When neutral antisite Al on the Y sublattice in Y₃RhAl₃Sn₂ (space group #157) (27-atom cell, from the pure elements) is calculated with PBEsol, the formation energy is 2.26 eV.
We ran r²SCAN on a neutral Li interstitial in NaLiY2F8 (space group Cmcm) (24-atom cell, from the pure elements) (remark: doubtful: two programs disagree under PBEsol) and found that its formation energy is 1.25 eV.
When a neutral vacancy on the Cu sublattice in CuSbSe (space group #62) (24-atom cell, from the pure elements) is calculated with r2SCAN+SOC (remark: doubtful: it includes the strain energy of another functional's geometry), the formation energy is 0.12 eV.
We ran MACE-MPA-0 (machine-learned potential) on a neutral H interstitial in VAu4 (space group Fmmm) (30-atom cell, V-rich) and found that its formation energy is 0.73 eV.
When a neutral Te interstitial in Li2YBiTe4 (space group P2/m) (32-atom cell, from the pure elements) is calculated with r²SCAN, the formation energy is 1.80 eV.
When a neutral vacancy on the Pd sublattice (4-fold site) in Sr₂PtPd₃Ga₄ (space group #115) (30-atom cell, from the pure elements) is calculated with OFR2 (remark: doubtful: it includes the strain energy of another functional's geometry), the formation energy is 1.16 eV.
When neutral antisite Pt on the Br sublattice in Cs₂PtCl₂Br₂ (space group #25) (28-atom cell, from the pure elements) is calculated with TM (remark: doubtful: it includes the strain energy of another functional's geometry), the formation energy is 5.54 eV.
We ran r²SCAN on a neutral H interstitial defect in PtAgCu₃ (space group #107) (25-atom cell, from the pure elements) and found that its formation energy is 0.22 eV.
We ran MACE-MPA-0 (machine-learned potential) on a neutral Ag vacancy (site 2 of 2) in Mg5LaAg4 (space group P4/mmm) (40-atom cell, from the pure elements) and found that its formation energy is 0.80 eV.
When a neutral vacancy on the N sublattice (site 1 of 6) in ScIn₂Ga₃N₆ (space group #8) (36-atom cell, from the pure elements) is calculated with PET-OMat-S (machine-learned potential), the formation energy is 1.42 eV.
When a neutral Au vacancy in Ba8RhAu2Cu (space group P2/m) (24-atom cell, from the pure elements) is calculated with PBEsol, the formation energy is 1.21 eV.
When neutral antisite Ga on the Al sublattice in ScGa₂AlN₄ (space group #38) (32-atom cell, from the pure elements) is calculated with r²SCAN, the formation energy is 1.81 eV.
We ran HSE06 on a neutral Ge interstitial in Sr₂IrPt₃Ge₄ (space group #115) (30-atom cell, from the pure elements) (remark: doubtful: it includes the strain energy of another functional's geometry) and found that its formation energy is 2.54 eV.
When neutral antisite Rh on the Ru sublattice (site 3 of 3) in Y₂Ru₃RhSi₄ (space group #115) (30-atom cell, from the pure elements) is calculated with optPBE-vdW (remark: doubtful: it includes the strain energy of another functional's geometry), the formation energy is -0.48 eV.
We ran PBEsol on a neutral H interstitial defect in BaSrMgPd (space group #160) (28-atom cell, from the pure elements) and found that its formation energy is -0.53 eV.
We ran SCAN+rVV10 on a neutral vacancy on the Sn sublattice (site 1 of 2) in Sn₃GeO₈ (space group #21) (36-atom cell, from the pure elements) (remark: doubtful: it includes the strain energy of another functional's geometry) and found that its formation energy is 11.71 eV.